Simulation summary

crystal  symmetry  case  functional  remark  result
Cu2O(100) with 5.6 bridging OH/nm² (model of native copper oxide)  -  reaction O-H* + Hf(NMe2)4 → O-Hf(NMe2)3* + HNMe2 (Hf(NMe2)4 = tetrakis(dimethylamido)hafnium) at a full inhibitor layer of 3-hexyne (bound by hexyne + H* → C6H11*; 2.8 per nm²), 1.43 nm² supercell  rev-vdW-DF2//r²SCAN+rVV10  not checked against measurements  TS energy relative to separated reactants 1.60 eV; transition-state energy relative to the adsorbed state 2.09 eV; reaction energy before product desorption, relative to the separated reactants 1.63 eV; reaction energy between isolated reactants and isolated products 0.81 eV
gaseous CoCp(CO)(thf)  -  thf: tetrahydrofuran  PBE0-D3(BJ)  a ground state's spin is unsure  shortest Co-C distance, centre to ligand 1.780 Å; r_max(Co–C), central atom to ligand 2.260 Å; Co-O bond length (central atom to ligand) 2.180 Å; IAO atomic charge at the Co center 0.87 e; atoms-in-molecules (AIM) charge of the central Co atom 0.80 e
freestanding Hf0.5Zr0.5O2 membrane with (011) faces and 8 cation layers, derived from the polar oIII polymorph (Pca2_1)  -  polar axis: c, ordering: alternate Hf and Zr planes, cell area: 37 Å², adsorbed per face: 2 H2O/cell, positive-to-negative face transfer: 1 H⁺/cell  one-shot HSE06 on r²SCAN+rVV10 orbitals and geometries  not checked against measurements; sensitive to the arrangement of H; the k-mesh can miss a band edge  electron affinity from the bulk CBM at the positive polar surface 2.42 eV; bulk-based EA of the negatively polarized surface 1.06 eV
amorphous 1:1:2 indium-gallium-zinc oxide  -  Zn atom (bonded to 4 O; 3.99 Å from the defect) at an O vacancy (charge 0; the missing O was bonded to 1 In, 1 Ga and 2 Zn; nearest metals Zn at 1.6 Å, Zn at 1.7 Å, In at 2.1 Å, Ga at 2.9 Å and Ga at 3.7 Å)  r²SCAN  such values missed their lab check; a learned potential made the glass; includes a lasting rearrangement of the glass  C_Q (e²qQ/h) of ⁶⁷Zn -32.7 MHz; ηQ 0.67
amorphous 5:1:3 indium-gallium-zinc oxide  -  O atom (bonded to 2 In and 2 Zn; 3.17 Å from the defect) at an O vacancy holding two H (charge +2; as one H on metal and a hydroxyl; the missing O was bonded to 3 In and 1 Zn; nearest metals In at 2.1 Å, In at 2.1 Å, In at 2.6 Å, Zn at 2.7 Å and In at 3.6 Å)  HSE06 on r²SCAN geometries  such values missed their lab check; a learned potential made the glass; includes a lasting rearrangement of the glass  ¹⁷O quadrupolar coupling constant C_Q -2.43 MHz
Si2N2O  Cmc21  F on O's site, charge -1, atom: F with 1 Si at 1.77 Å, part of the defect  r²SCAN  -  net Bader charge on F in the ground state -0.89 e
Σ5 (210)[001] symmetric tilt grain boundary in L12 Al3Sc  -  -  r²SCAN + Landauer transport  this method missed its lab check on pure metals' clean boundaries  areal resistance 1.54 fΩ m²; average probability of electron reflection 47.0 %; Landauer conductance per unit cross-sectional area 0.3054 ×10¹⁵ S/m²
CH2CHCO(ads) → CH2CCO(ads) + H(ads) on the Rh(111) surface  -  -  r²SCAN+rVV10//rev-vdW-DF2  the same calculation in rev-vdW-DF2 missed its lab check; the slab's lower magnetic state isn't used  ETS − EIS, with the adsorbed reactant as initial state 0.89 eV
W native oxide, modeled as a-WO3 with 4.1 OH/nm²  -  reaction O-H* + Ru(tmm)(CO)3 → O-Ru(CO)3(tmm·H)* (Ru(tmm)(CO)3 = tricarbonyl(trimethylenemethane)ruthenium) at a full inhibitor layer of acetic acid (bound by AcOH + OH* → C2H3O2* + H2O; 3.4 per nm²), cell footprint 1.46 nm², gas pressure set to 10 Pa  transition-state theory on r²SCAN+rVV10  not checked against measurements; an unconfirmed saddle; one patch of a glass that a learned potential made; with estimated vibrations  log10(ν / s⁻¹) of the reaction out of the adsorbed state at 250 °C 13.0; log10 k_fwd (k_fwd in s⁻¹, adsorbed reactant) at 250 °C 0.4
an isolated pair of neutral Ag and Ta atoms  -  lowest electronic state found  scalar-relativistic r²SCAN  -  energy of the highest occupied orbital at an internuclear distance of 0.9 Å -4.44 eV; energy of the highest occupied orbital at an internuclear distance of 1 Å -4.56 eV; energy of the highest occupied orbital at an internuclear distance of 1.1 Å -4.41 eV; energy of the highest occupied orbital at an internuclear distance of 1.2 Å -4.45 eV; energy of the highest occupied orbital at an internuclear distance of 1.3 Å -4.18 eV; energy of the highest occupied orbital at an internuclear distance of 1.4 Å -3.95 eV
β-Si3N4  P63/m  vacancy of N next to a vacancy of Si, on the N site with 3 Si neighbours at a mean 1.74 Å, net spin 0 μB at charge -1 and 1 μB at charge -2, in a metastable form at charge -2  HISS + one-dimensional multiphonon theory with HSE06 coupling  a lower electronic state was found; one charge is never the lowest (negative U); one vibration describes it poorly; near or past the s-wave limit, so it only shows fast capture; such values missed their lab check badly, and real capture can be far faster  direct NMP hole capture cross section, 300 K, charge state -2 1.9e-13 cm²
surface decomposition of H2O* to OH* + H* on the Si termination of tetragonal-phase WSi2(112)  -  -  r²SCAN+rVV10//rev-vdW-DF2  not checked against measurements  ΔE_rxn (species adsorbed separately) -1.64 eV
short-circuited LaNiO3(001)/HfO2(001)/LaNiO3(001) capacitor with a polar Pca2_1 film and LaO-terminated electrodes  -  8 cation planes thick, cubic perovskite LaNiO3 strained to fit the film, abrupt single-domain model, polarization counted from cubic fluorite  PBEsol with a finer k-mesh on r²SCAN+rVV10 geometries  the same calculation in HSE06 missed its lab check; the electrode is strained by up to 6.6%; an electrode reconstructed  n-type Schottky barrier with polarisation pointing away from the interface 3.01 eV; φBn at the interface where P points from the film into the electrode 2.74 eV; hole barrier height for polarization directed away from the interface 1.33 eV; p-type SBH (polarization into the interface) 1.60 eV
gaseous N2F2  -  name: difluorodiazene  r²SCAN-D4//ωB97X-D3(BJ)  not checked against measurements  adiabatic electron affinity EA_ad (anion fragments into a weakly bound complex) 3.57 eV; vertical detachment energy of the anion (weakly bound fragments) 5.01 eV
activated complex through which AlCl3 and Si2H6 exchange ligands in the gas phase to form AlHCl2 and SiH3SiH2Cl  -  on the singlet surface  ωB97X-D3(BJ)  -  interatomic distance R(Al-Cl) of the cleaving bond 2.21 Å; MBO of the breaking Al–Cl bond 0.77; interatomic distance R(Si-H) of the cleaving bond 1.77 Å; MBO of the breaking Si–H bond 0.40; incipient Al–H bond distance 1.64 Å; Mayer's bond order for the nascent aluminum-hydrogen bond 0.52
amorphous Ga-Zn oxide (Ga:Zn = 1:2)  -  O atom (bonded to 3 Zn at 1.81 to 1.89 Å), defect-free, quenched sample 1  r²SCAN with semicore states  such values missed their lab check; a learned potential made the glass  ¹⁷O quadrupolar coupling constant C_Q 2.87 MHz
gas-phase reaction Mo(C2Me2)(CO)5 → Mo(CO)5 + butyne  -  C2Me2: 2-butyne, butyne: 2-butyne  ωB97M-V//PBE0-D3(BJ)  this method missed its lab check  bond dissociation enthalpy (BDE) at 298 K 107.5 kJ mol⁻¹; reaction Gibbs free energy at 298 K and 1 bar 59 kJ mol⁻¹; reaction Gibbs free energy at 500 K and 1 bar 25 kJ mol⁻¹; reaction Gibbs free energy at 700 K and 1 bar -8 kJ mol⁻¹
gas-phase dissociative electron attachment e⁻ + Si(OMe)3(OCH2CF3) → Si(OMe)2(OCH2CF3) + OCH3⁻  -  -  ωB97M-V//ωB97X-D3(BJ)  not checked against measurements  thermodynamic threshold energy at 0 K 3.91 eV
hydroxylated monoclinic HfO2(-111), with 2.3 terminal OH and 2.3 bridging OH per nm²  -  band of the C-N stretch of NH bonded to C and Hf (mixed with the bend of CH bonded to two C; one mode per cell) at the reacting site after the step OH* + aniline → NHPh* + H2O, 1.3 nm² cell  PBEsol  such values missed their lab check in r2SCAN+rVV10; the product may have lower forms  ν̃_harm 1263 1/cm
zinc-blende GeSi  F-43m  Ca on Si's site  r²SCAN  -  QTAIM charge of the Ca atom with the defect in the +1 charge state 1.34 e; QTAIM charge of the Ca atom with the defect in the 0 charge state 1.30 e; QTAIM charge of the Ca atom with the defect in the -1 charge state 1.33 e; QTAIM charge of the Ca atom with the defect in the -2 charge state 1.33 e
2H-MoS2  P63/mmc  interstitial Mg  HSE06  -  d_min(Mg–S), q = +2 2.48 Å; d_min(Mg–S), q = +1 2.48 Å; d_min(Mg–S), q = 0 2.47 Å
yttrium–titanium co-doped tetragonal ZrO2 (P42/nmc), on 12.5% and 6.25% of cation sites respectively, with 3.12% of O sites vacant as compensation  -  unstressed, disorder represented by a single Zr26Y4Ti2O62 quasirandom cell  r²SCAN  not checked against measurements  shortest edge length of the pseudo-cubic unit cell 5.109 Å; intermediate-length cell edge in the pseudocubic setting 5.133 Å; largest of the three pseudocubic cell lengths 5.173 Å
gas-phase reaction Pd(CO)4 → Pd(CO)3 + CO  -  -  PBE0-D3(BJ)  not checked against measurements  bond dissociation enthalpy (BDE) at 298 K 46.4 kJ mol⁻¹; ΔS(298 K, 1 bar) for the reaction 149 J/(mol K)
the aqueous equilibrium [Mg(H2O)6]²⁺ + Cl⁻ ⇌ [MgCl(H2O)5]⁺ + H2O  -  -  r²SCAN-D4/SMD//B3LYP-D4 with no outer waters  the same calculation in ωB97M-V/SMD missed its lab check; the method's mean absolute error on like measurements is 8.8 log units  common logarithm of the equilibrium binding constant at 25 °C 4.9
tungsten (110) surface, bare before adsorption, with 1.2 × 10¹⁴ O atoms/cm² adsorbed  -  reaction 1/2 O2(g) → O(surface), 0.85 nm² surface cell  RPBE//r²SCAN+rVV10  r2SCAN+rVV10 missed its lab check  avg. reaction energy, zero to current coverage -3.81 eV
cyclo[C(CHCH)CCCHCH]* → cyclo[C(CHC)CCCHCH]* + H* on Ru(10-15)  -  -  r²SCAN+rVV10//rev-vdW-DF2  not checked against measurements  ΔE_rxn (species adsorbed separately) -0.21 eV
InGaZnO4 in a low-density amorphous state at 4.75 g/cm³  -  O atom (bonded to 1 In, 1 Ga and 1 Zn at 1.86 to 2.05 Å), pristine structure from quench run 5  HSE06 on r²SCAN geometries  such values missed their lab check; a learned potential made the glass  ¹⁷O quadrupolar coupling constant C_Q 5.74 MHz
the gas-phase abstraction PtCl2(CO)2 + SiH3 → PtCl(CO)2 + SiH3Cl  -  -  ωB97X-D3(BJ)  -  bond length r(Pt–Cl) (reactant 1, reacting bond) 2.28 Å; MBO of the reacting Pt–Cl bond in reactant 1 0.81; Pt Hirshfeld charge (first reactant) 0.33 e
gaseous Al(vinyl)3  -  name: trivinylaluminium  ωB97M-V without VV10//ωB97X-D3(BJ)  not checked against measurements  average static electronic dipole polarizability 15.1 Å3
dissociative attachment of an electron to an isolated Se(SiH3) molecule yielding SiH3⁻ and atomic Se  -  -  B2GP-PLYP-D3(BJ)//ωB97X-D3(BJ)  not checked against measurements  thermodynamic threshold energy at 0 K 1.88 eV
HF/TiO2(110) (rutile, 3.5 molecules nm⁻² adsorbed on the clean surface)  -  removal of one surface atom as H2O(g), 1.15 nm² surface cell  HSE06//r²SCAN+rVV10  not checked against measurements; a rebuilt layer, which a real surface needn't reach; an upper bound; sensitive to the slab's thickness  lowest-energy removal cost among the sites examined, any ligands taken off the surface 0.91 eV
H2O adsorbed on chlorinated α-Al2O3(0001), with 5.1 terminal Cl and 5.1 bridging OH per nm²  -  molecular adsorbate, areal density 0.73 nm⁻²  r²SCAN+rVV10  not checked against measurements  ΔE_ads (negative means binding) -0.86 eV